We ran r2SCAN on SnPd₅As [P4/mmm] and found that its Im ε_inter at ħω = 0.5 eV is 31, its Im ε_inter at ħω = 0.75 eV is 41, its Im ε_inter at ħω = 1 eV is 42, its Im ε_inter at ħω = 1.25 eV is 26, its Im ε_inter at ħω = 1.5 eV is 25 and its Im ε_inter at ħω = 2 eV is 24.
When HfNiGa [P-62c] is calculated with r2SCAN, the ħω_p is 2.24 eV, the square root of the mean-square Fermi velocity is 3.03 ×10⁵ m/s, the ρ·λ is 33.2 ×10⁻¹⁶ Ω m², the lowest plasma frequency ωp is 0.87 eV, the maximum plasma frequency is 3.67 eV and the figure of merit ρλ along the optimal transport axis is 13.1 ×10⁻¹⁶ Ω m².